Calculated properties

compound	system	theory	remark	diagonal component of the surface stress tensor along the 5.06 Å cell edge (tension positive) [N/m]	τ_⊥ (surface stress normal to the 5.06 Å cell edge, tension positive) [N/m]	magnitude of the surface shear stress along the 5.06 Å cell edge [N/m]
isolated slab with 6 metal-atom layers built from bulk ferroelectric Pca21 ZrO2 in the (100) orientation	polar axis c, with 2 HCl taken up on each face per 26 Å² cell	r²SCAN+rVV10	not checked against measurements	-4.49	-4.70	1.36